Simulation summary

With DFT (r2SCAN), we obtain for a Ni_Hg center in Cu2HgSnS4 (I-42m, #121) (1 in every 4 substituted) (remark: doubtful: the moment doesn't fit the electron count, so bands are partly filled on this k-mesh) a total magnetization of the cell of 1.778 μB and a largest local magnetic moment (spin contribution) of 1.101 μB.

Calculations on a Sn_Hf center (next to 1 C and 4 N) in Hf8C3N4 (C2/m, #12) (1 in every 16 substituted) with DFT (PBEsol) yield a substitution energy E_sub of 5.08 eV.

Calculations on C substituting for O (site 1 of 2) in ScAlO3 perovskite (Pnma) (8.33% C) with hybrid DFT (HSE06) (remark: doubtful: two programs disagree under PBEsol) yield a largest local magnetic moment (spin contribution) of 1.066 μB.

Calculations on the (10-10) surface of MnNi3Zn2 (P-3m1) (10.4 Å film) with hybrid DFT (HSE06) yield a calculated VBM–CBM gap of 0.00 eV.

Calculations on a neutral Cu_Y center in YCu4P2 (P4_2/mnm, #136) (28 atoms/cell) with DFT (LDA) yield an electronic density of states near the Fermi level (within about 0.4 eV) of 0.252 states/eV per atom.

Calculations on a Re_Mo center in TaMoIr2Co4 (Amm2, #38) (1 in every 4 substituted) with optB88-vdW yield an electronic density of states near the Fermi level (within about 0.4 eV) of 0.884 states/eV per atom, a near-E_F spin polarization of -0.70 %, a total magnetization of the cell of 3.33 μB and a largest local magnetic moment (spin contribution) of 0.376 μB.

Calculations on BaSrAg2Sb2Se6 (Pm, #6) with DFT (PBEsol) yield a bulk modulus of 41 GPa.

Calculations on a (010)-oriented Ga3BNAs3 surface (Cm, #8) (film thickness 3.7 Å) with DFT (r2SCAN) yield a mean NN distance of 1.950 angstrom, a film thickness measured between the outermost atomic centers of 2.982 angstrom and a minimum atomic pair distance r_min of 1.421 angstrom.

With hybrid DFT (HSE06), we obtain for a (110)-oriented SnGe3 surface (Imm2, #44) (11.9 Å slab, dangling bonds saturated with H) a calculated VBM–CBM gap of 1.07 eV.

Calculations on a Sc_Ti center (7-fold site) in Ti5Se4 (I4/m, #87) (1 in every 15 substituted) with r2SCAN+rVV10 (remark: doubtful: it includes the strain energy of another functional's geometry) yield a substitution energy E_sub of -0.37 eV.

Calculations on K substituting for Rb (5-fold site) in Rb2SiS3 (C2/m) (1 in 12) with MS0 (remark: doubtful: it includes the strain energy of another functional's geometry) yield a substitution energy E_sub of 0.08 eV.

With AM05, we obtain for Ga substituting for Al in AgZn2AlSe4 (I-42m) (1 in 5) (remark: doubtful: it includes the strain energy of another functional's geometry) a substitution energy E_sub of 0.54 eV.

Calculations on a 2D sheet of TaCoTe5 (Cmcm, #63) (N = 2 layers) with MS-B86bl yield a work function φ of 4.80 eV.

With PBEsol+SOC, we obtain for UCoAl (P-62m, #189) (remark: doubtful: the run may have ended in a false, metastable or unconverged electronic or spin state) a magnetic moment per atom of 0.00 μB/atom.

With DFT (r2SCAN), we obtain for an Au_Zn center (site 2 of 2) in CdZn2S3 (P6_3mc, #186) (1 in every 16 substituted) a substitution energy E_sub of 2.97 eV.

Calculations on TaNb7N12 (Pm, #6) with GAM (remark: doubtful: the cells may differ in a second way, such as a distortion that only some of them made, so their differences needn't come from the stated change) yield an electronic density of states near the Fermi level (within about 0.4 eV) of 0.300 states/eV per atom.